Calculated properties

monoclinic potassium magnesium protactinium oxide (K3Mg2PaO6) (#12) was studied in DFT (r2SCAN), where its shortest Mg–O distance equals 2.18 Å, its shortest Pa–O distance equals 2.19 Å and its shortest K–O distance equals 2.67 Å.

Ca8AgIn2 (C2/m) was studied in DFT (r2SCAN), where its shortest Ca–Ag distance equals 3.18 Å and its shortest Ca–In distance equals 3.21 Å.

Within DFT (r2SCAN), tetragonal intermetallic Nb4Mo3Cr (#123) is found to have a shortest Nb–Cr distance of 2.73 Å and a shortest Nb–Mo distance of 2.77 Å.

hexagonal dysprosium cobalt gallium selenide (Dy3CoGaSe7) (#173) was studied in DFT (r2SCAN), where its shortest Ga–Se distance equals 2.38 Å, its shortest Co–Se distance equals 2.58 Å and its shortest Dy–Se distance equals 2.87 Å.

RbTmZnTe3 (Cmcm) was studied in r²SCAN+rVV10, where its shortest Zn–Te distance equals 2.63 Å, its shortest Tm–Te distance equals 3.04 Å and its shortest Rb–Te distance equals 3.65 Å.

Within r²SCAN+rVV10, monoclinic TlYSiS4 (#11) is found to have a shortest Si–S distance of 2.10 Å, a shortest Y–S distance of 2.75 Å and a shortest Tl–S distance of 3.15 Å.

orthorhombic intermetallic Ni2Cu3Zn3 (#47) was studied in DFT (r2SCAN), where its dNN(Cu–Cu) equals 2.51 Å, its shortest Ni–Zn distance equals 2.52 Å and its shortest Cu–Zn distance equals 2.53 Å.

Within r²SCAN+rVV10, triclinic rubidium actinium tin chloride (RbAcSn2Cl8) (#2) is found to have a shortest Sn–Cl distance of 2.53 Å, a shortest Ac–Cl distance of 2.87 Å and a shortest Rb–Cl distance of 3.24 Å.